First-principles data

| Formula | Symmetry | Case | Functional | Remark | Result |
|---|---|---|---|---|---|
| Ga6P3Sb2As | C2 | - | DFT (PBE) | - | formation energy per atom -0.27 eV per atom |
| NiTe (nickel(II) telluride) | - | (10-10)-oriented film, slab thickness of about 14 Å | DFT (PBEsol) | - | DOS within ~0.2 eV of E_F 0.609 states/eV per atom |
| RuCo5Ni | Cm | - | DFT (PBE) | - | calculated band gap E_g 0.00 eV |
| BN | - | sheet | TPSS | - | ionization energy 5.78 eV |
| Cd2HgF6 | P-3m1 | Cu incorporated on the Cd sublattice, substituted fraction x = 1/8 | DFT (PBEsol) | - | energy of substitution 2.83 eV |
| AgAlCl4 (silver tetrachloroaluminate) | P-1 | - | DFT (PBE) | doubtful | hole effective mass (harmonic mean over directions) 3.083 mₑ |
| RuIrGe2 | Pmn21 | - | PET-MAD-S 1.6 (machine-learned potential) | - | atomic volume 14.9 Å³/atom |
| Hf2CN | R-3m | neutral Hf vacancy, supercell size: 28 atoms | revTPSS | - | DOS within ~0.4 eV of E_F 0.153 states/eV per atom |